First-principles data

bare β-Ga2O3(010), Cl atom (in AlCl2; bonded to Al, and to Ga of the surface) of reacted AlCl3 (split into AlCl2 (on Ga and O) and Cl (on Ga)), coverage 0.73 per nm² by r2SCAN+rVV10 (remark: the surface is metastable, as it has a lower form; other products may be lower) → interatomic distance between bonded Cl and Al atoms 2.20 angstrom, interatomic distance of the Cl-Ga bond (adsorbate to substrate) 2.37 angstrom, height h above the top non-H atom of the adsorbate-free slab 1.8 angstrom